| formula | space group | case | method | remark | formation energy [eV] |
|---|---|---|---|---|---|
| As<sub>2</sub>Ba<sub>2</sub>MnO<sub>2</sub>Zn<sub>2</sub> | I4/mmm | neutral Ba on the Mn site (Ba<sub>Mn</sub>), 36-atom cell, from the pure elements | LDA | doubtful: it includes the strain energy of another functional's geometry | -2.05 |